Simulation summary

We ran HISS on H_i defect in amorphous In-Al-Zn oxide, cation ratio In:Al:Zn = 3:1:2 (N = 154 atoms, sample 3, EF − E_CBM = 0, with respect to ½H2) (remark: a learned potential made the glass; not checked against measurements) and found that its formation energy at the most stable site in charge state +1 is -0.98 eV, its ΔEf(q = -1) at the lowest-energy site, with q = -1 limited to the hydride is 0.35 eV and its ΔEf of OH adjacent to two trapped electrons at its lowest-energy site (q = -1) is -0.08 eV.
When a surface O atom (bonded to 2 Ga, and to Hf of the adsorbate; 1.4 Å below the adsorbate-free surface's top heavy atom) beside the adsorbed product of the step O-Hf(NEtMe)3* + H2O → O-Hf(NEtMe)2(OH)* + HNEtMe (earlier: Hf(NEtMe)4 binds at O-H and loses NEtMe as HNEtMe) on amorphous InGaZnO4 with 6.9 OH per nm² (coverage 0.86 per nm²) is calculated with r2SCAN on r2SCAN+rVV10 geometries (remark: one small patch, and a learned potential made the glass; the surface is metastable, as it has a lower form; the product may have lower forms), the O Bader charge (ground state) is -1.31 e and the O Bader charge (core-hole state, incl. hole charge) is -0.79 e.
When an orthorhombic (Pca2_1) Hf0.5Zr0.5O2(111) ferroelectric capacitor with Ru(0001) electrodes at zero bias (6 cation planes thick, ordered alloy, hcp Ru strained to fit the film, abrupt single-domain model, polarization counted from cubic fluorite, with Sc in place of all the outermost cations and 1/2 O removed for each outermost cation at its top interface, polarized toward the top interface) is calculated with TASK on r2SCAN+rVV10 geometries (remark: the same calculation in HSE06 missed its lab check), the φBn at the interface where P points from the electrode into the film is 2.16 eV, the electron Schottky barrier height with polarization pointing toward the interface is 2.50 eV, the Φp (P pointing away from the interface) is 3.13 eV and the depth of the valence-band maximum below the electrode Fermi level (P toward the interface) is 2.79 eV.
We ran HSE06 hybrid DFT on Mn on Si's site in 3C-SiC (F-43m) (neutral, 3 unpaired electrons) (remark: rough, as its electronic state depends on the k-points; rough, as a distortion around the defect is nearly unstable) and found that its radial force constant kr between Mn and each of its 3 nearest C neighbours is 7.9 eV/Å² and its Mn–C stretching force constant for the 4th nearest C atom is 9.7 eV/Å².
When V_Si near the nitrided SiO2/4H-SiC interface on the polar faces (0.6 Å into the 4H-SiC from interface 1, the Si face, (0001), of 4H-SiC against nitrided SiO2, at a site bonded to 3 C + 1 N) is calculated with TASK (remark: one site in one model; shallow levels aren't counted; the defect moves or rebonds away from this site; a broken-symmetry spin state), the most stable defect charge state at the valence-band edge of 4H-SiC is 2 e and the stable charge state at the CBM of 4H-SiC is -3 e.
We ran harmonic transition-state theory on RPBE//rev-vdW-DF2 on Si3H8* → SiH3SiHSiH3* + H* over Ni-terminated δ-Ni2Si(100) (axes b < a < c) in the presence of 5.7 Cl per nm² (slab area 1.05 × 10⁻¹⁴ cm² per cell) (remark: an adsorbed state may be short-lived; it may split as it lands) and found that its log10 of the rate constant of the forward reaction in s⁻¹ at 200 °C is 5.4, its log10 of the rate constant of the forward reaction in s⁻¹ at 300 °C is 6.7 and its log10 of the rate constant of the forward reaction in s⁻¹ at 400 °C is 7.5.
When β-Si3N4(10-10) (clean starting surface, H(ads) surface density 13.6 nm⁻²) (periodic surface cell, 1.32 nm² in area) is calculated with r2SCAN+rVV10 (remark: a rebuilt layer, which a real surface needn't reach; from a provisional projection), the mean pre-modification ICOHP of the unbroken back bonds to N for a lifted surface Si atom that binds 2 added H is -8.43 eV and the ⟨ICOHP⟩ of intact Si–N back bonds after modification (lifted surface Si carrying 2 added H) is -7.59 eV.
When an intermediate in the gas-phase formation of GaClF2 and SnCl3F from GaF3 and SnCl4 via ligand exchange (singlet state, after bond formation but before bond cleavage) is calculated with PBE0-D3(BJ)//ωB97X-D3(BJ) (remark: not checked against measurements), the 298 K enthalpy referenced to the isolated reactants is -71.6 kJ mol⁻¹.
We ran LAK on r2SCAN geometries on an O atom (bonded to 1 In and 2 Ga; 3.62 Å from the defect) at an O vacancy holding one H (charge +1; as H on metal; the missing O was bonded to 1 In and 2 Ga; nearest metals Ga at 1.8 Å, Ga at 2.2 Å, In at 3.3 Å, In at 3.4 Å and Ga at 3.5 Å) in amorphous In-Ga-Zn oxide (In:Ga:Zn = 1:2:1) (remark: such values missed their lab check; a learned potential made the glass) and found that its oxygen-17 quadrupolar coupling C_Q is 4.35 MHz.
When an O atom (neighbours Ga at 1.94 Å (which has 4 O), In at 2.10 Å (5 O), In at 2.16 Å (6 O); 1.68 Å from the defect) at an O vacancy (charge +2; the missing O was bonded to 4 In; nearest metals In at 2.3 Å, In at 2.4 Å, In at 2.4 Å, Zn at 2.8 Å and In at 3.3 Å) in amorphous phase of In-Ga-Zn-O with 1:1:2 cation stoichiometry is calculated with r2SCAN meta-GGA (remark: such values missed their lab check; a learned potential made the glass; includes a lasting rearrangement of the glass; the sign means little, as η is near 1), the oxygen-17 quadrupolar coupling C_Q is 2.73 MHz and the EFG asymmetry parameter η is 0.87.
We ran r2SCAN+rVV10 on wurtzite GaN with Ca on 8.33% of the cation sites and Hf on 8.33% of the cation sites ((0001) film at +2% biaxial strain, one quasi-random Ga40Ca4Hf4N48 cell, uniform polarization reversal through the layered hexagonal structure) (remark: not checked against measurements) and found that its polarization switching barrier is 345.9 meV per formula unit, its energy difference between the reversed and initial states at fixed dopant positions is 11.3 meV per formula unit and its ½ΔP on switching, c-axis component is 115.0 μC cm⁻².
When Se-substituted polar orthorhombic Hf0.5Zr0.5O2 (Pca2_1) with Se on 1.56% of the anion sites (zero stress, one Hf16Zr16O63Se special quasirandom structure (SQS)) is calculated with DFT (PBEsol), the ⟨ε^S⟩, static relative permittivity is 24.9, the static relative permittivity εr along the long axis a at constant strain is 22.4, the ε22^S (static) is 27.2 and the static dielectric constant along the polar c axis at fixed strain is 25.1.
We ran r2SCAN-D4/SMD//B3LYP-D4 on the breaking of the Sn-O bond in a cluster model of SnO2, Sn(OH)3-OSn(OH)3, on reaction with H3PO4 in the aqueous phase (without additional explicit water molecules, etchant 1 mol L⁻¹, route in which the metal binds the incoming group first) (remark: this method missed its lab check; includes the metal's uptake of water; the metal may hold too few waters; forms with a further bridge, which can be much lower, were left out) and found that its complexation free energy at 25 °C (reactant complex minus separated reactants) is -18.6 kJ mol⁻¹, its ΔG at 25 °C from the separated reactants to the first transition state (Sn–O bond formation with hydrogen transfer) is -20.4 kJ mol⁻¹, its relative free energy ΔG of IM1 at 25 °C (bond still intact, new ligand other than water at the metal centre, separated reactants taken as zero) is -57.3 kJ mol⁻¹, its relative Gibbs energy of TS2 (Sn-O formation and H transfer, 25 °C, separated reactants = 0) is -13.4 kJ mol⁻¹, its G_rel of intermediate 2 after coordination of a new non-water ligand to the metal and before bond cleavage (25 °C, reference: separated reactants) is -51.2 kJ mol⁻¹ and its ΔG‡ for Sn-O bond cleavage via TS3 measured from the separated reactants at 25 °C is -36.7 kJ mol⁻¹.
We ran HSE06 hybrid DFT on substitutional Sc on the Y site (Sc(Y)) in cubic yttrium(III) oxide (#206) (charge +1, spin 1/2, on the Y site with 6 O at a mean 2.28 Å, about C1 symmetry, nucleus: Sc with 6 O at 2.07 to 2.29 Å, part of the defect, 2.29 Å from the atom with the most spin) (remark: transition-metal guests' couplings missed their lab check) and found that its weakest principal component of the scandium-45 hyperfine interaction is -10.6 MHz, its scandium-45 principal hyperfine parameter of second-largest magnitude is -11.1 MHz, its eigenvalue of the hyperfine matrix A(⁴⁵Sc) with the largest absolute value is -11.6 MHz and its core-polarisation contribution to A_iso(⁴⁵Sc) is 1.32 MHz.
When the dissociation of adsorbed CH3CH2I into adsorbed CH2CH2I and H on C2H5-precovered Ru(0001) (4.9 C2H5 per nm²) (slab area 1.02 × 10⁻¹⁴ cm² per cell) is calculated with rev-vdW-DF2 (remark: this method missed its lab check on clean surfaces' barriers; an adsorbed state may be short-lived; the layer has a lower arrangement that the search missed; the barrier may be too high, as the path starts above the reactants' lowest state; the search may have missed a lower arrangement of the layer), the reverse barrier height, Eb,rev, from products at infinite separation on the surface is 0.63 eV.
When OH⁻-mediated Mo–O bond scission in the MoO3 model cluster MoO2(OH)-OMoO2OH in water (6 more waters included explicitly, 1 mol dm⁻³ etchant, proceeds by hydrolysis) is calculated with ωB97M-V/C-PCM//B3LYP-D4 (remark: this method missed its lab check; the change with temperature is unreliable; the metal has fewer neighbors than in many solids, so may react far more easily than its film; the metal may hold too few waters; ωB97M-V's barriers on metals are below measured ones; forms with a further bridge, which can be much lower, were left out), the log10 k (Eyring, per bond, k in s⁻¹, 80 °C, 1 M etchant) is 5.0.
When interstitial oxygen close to the interface between Al2SiO5 and GaN(0001) (1.3 Å into a-Al2SiO5 from interface 2, N-face GaN(000-1)/a-Al2SiO5, bonded to 2 Al + 1 Si for q = +2, to 3 Al for q = -2) is calculated with HSE06 hybrid DFT (remark: one site in one model; its depth differs with its charge), the net spin moment, q = -1 is 1 Bohr magnetons, the shortest interatomic distance from the O atom to a bonded neighbour, Al, charge state -1 is 1.818 Å, the Q(O) from IAO analysis, charge state -1 is -0.54 e and the Hirshfeld spin population of the most spin-polarized atom, O, charge state -1 is 0.71 Bohr magnetons.
We ran HSE06 on r2SCAN geometries on MgZnO2(Pmc21):Mo_Zn 6.25%, 1.3×10²¹ cm⁻³ (ordered alloy, periodic array of neutral dopants, at the undoped r2SCAN lattice, site symmetry 1, no spin-orbit coupling) (remark: not checked against measurements; another form is close in energy, and other methods may prefer it) and found that its VBM shift upon doping, with host-core alignment is -0.061 eV, its Bloch spectral weight of the VB edge is 90 %, its Mo share of the VB edge is 0.2 % and its valence-band-edge spin splitting ΔEv (minority − majority) is 0.020 eV.
We ran HSE06 ΔSCF on an Al atom (bonded to 5 O at 1.77 to 2.09 Å; 4.6 Å from the defect's centre; 1.8 Å into the amorphous Al2O3 from the interface) at interstitial H (charge +1; 0.1 Å into the amorphous Al2O3 from the interface) in a stack of amorphous Al2O3 on amorphous SiO2 (remark: atoms' shifts narrowly missed their lab check; one small model of the interface; includes a wider rearrangement of the stack; the frozen core made Al's shifts 12% off in test molecules) and found that its EB(Al 2p, with defect) − EB(Al 2p, same atom without defect) is 0.60 eV.
When H segregated at the Σ9 (221)[1-10] symmetric tilt grain boundary in bcc W (solute concentration at the boundary of 1 atom/0.90 nm²) is calculated with RPBE (remark: the same calculation in r2SCAN missed its lab check), the segregation energy at the most stable site, relative to an interstitial site in bulk W (negative = favorable segregation) is -0.91 eV.
When POF3* → PF2O* + F* on Rh(100) is calculated with harmonic transition-state theory on RPBE//rev-vdW-DF2 (remark: the reactant is unbound in this method, so this means little), the log10 of the rate constant of the forward reaction in s⁻¹ at 200 °C is 10.5, the log10 of the rate constant of the forward reaction in s⁻¹ at 300 °C is 11.0 and the log10 of the rate constant of the forward reaction in s⁻¹ at 400 °C is 11.3.
When the reaction Ge-S + H2S → Ge-SH + H-S of one molecule with one Ge-S bond in glassy GeS2 (scission of a representative 2.26 Å bond, with 4 S around the attacked germanium and 2 Ge subtending 82° at the leaving sulfur) is calculated with r2SCAN+rVV10 (remark: a learned potential made the glass), the zero-point contribution to the precursor-state energy (referenced to the gas-phase molecule and pristine glass) is 0.09 eV, the transition-state ΔZPE with respect to the free molecule and the bare glass is 0.04 eV and the ZPVE contribution to the reaction energy ΔEr (w.r.t. the gas-phase reactant and guest-free glass) is 0.08 eV.
We ran r2SCAN meta-GGA on interstitial H near the interfaces of ZrO2 on an interfacial SiO2 layer on Si(001) (1.6 Å into the amorphous ZrO2 from interface 3, the second interface of SiO2 with ZrO2, bonded to 1 O at charge +1, bonded to 2 Zr at charge -1, Fermi level at the VBM of Si, against H2 molecules) (remark: one site in one model; its depth differs with its charge; not checked against measurements) and found that its ΔEf, charge state -1 is 0.98 eV.
When Si substitutional at the Se site of freestanding single-layer GaSe is calculated with HSE06 hybrid DFT (remark: such sites, shapes and spins missed their lab check), the total magnetic moment (spin only) in charge state +2 is 0.0 Bohr magnetons, the Si–Ga bond length to the nearest neighbor (q = +2) is 2.33 Å, the net atomic charge of Si from Bader analysis, charge state +2 is -0.27 e, the total magnetic moment (spin only) in charge state +1 is 1 Bohr magnetons, the Si–Se bond length to the nearest neighbor (q = +1) is 2.40 Å and the net atomic charge of Si from Bader analysis, charge state +1 is 0.17 e.
We ran HSE06 hybrid DFT on extra N atom at an interstitial site near the SiO2/Si3N4 interface (1.1 Å into amorphous SiO2 from interface 2, bonded to 1 N + 1 Si at charge +1 and to 3 Si at charge -3) (remark: one site in one model; a metastable level; includes a wider rearrangement of the stack; the defect moves or rebonds away from this site; not converged with the cell's size; this method missed its lab check; includes rebonding) and found that its configuration coordinate displacement ΔQ for the -1/-2 transition is 13.0 amu^½ Å.
We ran HSE06 hybrid DFT on polar orthorhombic (Pca21) Hf0.5Zr0.5O2 with Sr on 6.25% of the cation sites and Ta on 12.5% of the cation sites (fully relaxed (zero stress), one Hf13Zr13Ta4Sr2O64 SQS realization, single ferroelectric domain, Voigt axes 1 ∥ long lattice vector and 3 ∥ P counted from fluorite) (remark: not checked against measurements) and found that its piezoelectric tensor component d33 is -0.8 pm/V, its piezoelectric tensor component d31 is -8.9 pm/V, its piezoelectric tensor component d32 is -2.5 pm/V, its piezoelectric tensor component d15 is -5.4 pm/V, its piezoelectric tensor component d24 is 9.4 pm/V and its thin-film piezoelectric coefficient d33,f along c, substrate-clamped is -3.47 pm/V.
We ran RPBE on Th diffusion along the coincidence interface between Ir (111) and the N-terminated (0001) face of WC-type TaN (commensurate 16:13 interface supercell, rotated 13.9°, TaN strained 2.7%/2.7%) (remark: the same calculation in r2SCAN missed its lab check; an idealized interface) and found that its segregation energy relative to the most stable site in bulk Ir (negative = favourable) is -5.12 eV.
When a surface Al atom (bonded to 6 Al, and to W of the adsorbate; level with the adsorbate-free surface's top heavy atom) beside the adsorbed product of the step WCl4* → WCl3* + Cl* (earlier: WCl5 dissociates at its bond to Cl) on clean Al(111) (0.91 nm⁻² coverage) is calculated with r2SCAN on r2SCAN+rVV10 geometries (remark: the product may have lower forms), the Al Bader charge (ground state) is 0.68 e and the Al Bader charge (core-hole state, incl. hole charge) is -1.00 e.
When the transition state of the gas-phase abstraction reaction between WF6 and GeH3 to give WF5 and GeH3F (on the doublet potential energy surface) is calculated with ωB97X-D3(BJ), the d(W–F) of the breaking bond is 1.86 Å, the W–F Mayer BO (bond being broken) is 0.95, the forming Ge–F bond length is 2.77 Å and the Mayer bond order (MBO) of the Ge–F bond being formed is 0.07.
We ran r2SCAN meta-GGA on ZnO (wurtzite), Na content 8.33% and Sc content 8.33% of cation sites (cell relaxed to zero stress, single Zn40Na4Sc4O48 SQS, all units switched together via the layered hexagonal phase) (remark: the same calculation in r2SCAN+rVV10 missed its lab check; real films switch at far lower fields) and found that its forward-switching intrinsic Ec, from the steepest gradient of the energy–polarization path is 11.2 MV/cm and its intrinsic coercive field for backward switching, from the steepest slope of the energy path is 9.0 MV/cm.
When a C atom (in CH3; bonded to 3 H, and to Ge of the surface) of the adsorbed product of the step InMe3 → InMe2* + Me* on clean (100) surface of germanium with p(2×2) ordering of buckled dimers (0.78 nm⁻² coverage) is calculated with HSE06 ΔSCF on r2SCAN+rVV10 geometries (remark: its lab check passed, but had no case like this; the product may have lower forms), the C 1s binding energy (referenced to the vacuum level of the adsorbate-free surface, calibrated to one measured line) is 288.59 eV.
We ran rev-vdW-DF2 on an ordered monolayer of the carboxylic acid C11H5F17O2 (R-COOH → RCOO* + ½ H2, R = 1H,1H,2H,2H-perfluorodecyl) on bare Co(0001) (3.17 molecules per nm², 1 per cell) (remark: not checked against measurements) and found that its ΔE_rxn per molecule (vs uncoated surface + gas, negative if favourable) is -1.63 eV, its area-normalised energy of reaction between the uncoated substrate and the vapour (negative when exothermic) is -5.2 eV/nm² and its φ (uncoated substrate) is 5.23 eV.